Within DFT (r2SCAN), trigonal Si3SnC2 in P321 is found to have a volumetric mass density of 4.288 g cm⁻³, a mean nearest-neighbor separation of 1.923 angstrom, a cell length a of 5.959 angstrom, a lattice parameter c of 5.716 angstrom, a mean separation ⟨d⟩ between tin and its 4 closest neighbors of 2.454 angstrom and a mean separation ⟨d⟩ between carbon and its 4 closest neighbors of 1.938 angstrom.
Within rev-vdW-DF2, tetragonal Pb3GeSe4 in I4/mmm is found to have a volumetric mass density of 7.557 g cm⁻³, a mean nearest-neighbor separation of 2.955 angstrom, a cell length a of 6.066 angstrom, a lattice parameter c of 12.06 angstrom, a mean separation ⟨d⟩ between lead and its 6 closest neighbors of 3.048 angstrom and a mean separation ⟨d⟩ between germanium and its 6 closest neighbors of 2.971 angstrom.
Within DFT (PBEsol), Pb4HfSnSb2O13 in Cm is found to have a volumetric mass density of 8.740 g cm⁻³, a mean nearest-neighbor separation of 2.076 angstrom, a cell length a of 12.97 angstrom, a b lattice parameter of 7.521 angstrom, a lattice parameter c of 7.509 angstrom and a conventional-cell β of 125.1 degrees.
LuBiV2O8 in I-4 was studied in DFT (r2SCAN), where its volumetric mass density equals 7.043 g cm⁻³, its mean nearest-neighbor separation equals 1.836 angstrom, its cell length a equals 5.056 angstrom, its lattice parameter c equals 11.32 angstrom, its mean separation ⟨d⟩ between lutetium and its 8 closest neighbors equals 2.348 angstrom and its mean separation ⟨d⟩ between bismuth and its 8 closest neighbors equals 2.431 angstrom.